[MGGAC] Co2Ag3Al2 (P-1): near-Fermi-level density of states (DOS, window half-width ≈ 0.4 eV) = 0.551 states/eV per atom
[v2-sregTM] Mg3Al13 (Amm2), V(Al)× defect (site 7 of 7), 32-atom supercell (remark: doubtful: the k-mesh, or the interpolation on it, may be too coarse): near-Fermi-level density of states (DOS, window half-width ≈ 0.4 eV) = 0.369 states/eV per atom